DFT results

r²SCAN+rVV10 run on (0001)-oriented wurtzite-type Al0.67Sc0.33N between Zr-terminated ZrB2(0001) electrodes at zero bias, 8 cation planes thick, ordered alloy with zigzag chains of the rarer cation, AlB2-type ZrB2 strained to fit the film, abrupt single-domain model, at the interface that the polarization points away from (remark: not checked against measurements) finished: N_contacts/A for N(film)–Zr(electrode) = 32.6 per nm², minimum d(N–Zr) across the interface (film N, electrode Zr) = 2.41 angstrom, average N(film)–Zr(electrode) contact distance = 2.54 angstrom, N_contacts/A for Al(film)–Zr(electrode) = 21.7 per nm², minimum d(Al–Zr) across the interface (film Al, electrode Zr) = 2.97 angstrom, average Al(film)–Zr(electrode) contact distance = 3.00 angstrom
r²SCAN+rVV10 run on wurtzite Al0.75Sc0.25N(0001) film sandwiched between Zr-terminated ZrN(111) electrodes under short-circuit conditions, 8 cation layers thick, ordered alloy with zigzag minority-cation chains, rock-salt ZrN strained to match the film, abrupt single-domain model, interface with the polarization pointing away from it (remark: not checked against measurements) finished: N_contacts/A for N(film)–Zr(electrode) = 33.4 per nm², minimum d(N–Zr) across the interface (film N, electrode Zr) = 2.38 angstrom, average N(film)–Zr(electrode) contact distance = 2.49 angstrom, N_contacts/A for Al(film)–Zr(electrode) = 25.1 per nm², minimum d(Al–Zr) across the interface (film Al, electrode Zr) = 2.96 angstrom, average Al(film)–Zr(electrode) contact distance = 2.97 angstrom
r²SCAN+rVV10 run on (0001)-oriented wurtzite-type Al0.75Sc0.25N between Zr-terminated ZrB2(0001) electrodes at zero bias, 8 cation planes thick, ordered alloy with zigzag chains of the rarer cation, AlB2-type ZrB2 strained to fit the film, abrupt single-domain model, at the interface that the polarization points toward (remark: not checked against measurements) finished: N_contacts/A for N(film)–Zr(electrode) = 2.8 per nm², minimum d(N–Zr) across the interface (film N, electrode Zr) = 2.84 angstrom, average N(film)–Zr(electrode) contact distance = 2.84 angstrom, N_contacts/A for Al(film)–Zr(electrode) = 25.1 per nm², minimum d(Al–Zr) across the interface (film Al, electrode Zr) = 3.03 angstrom, average Al(film)–Zr(electrode) contact distance = 3.06 angstrom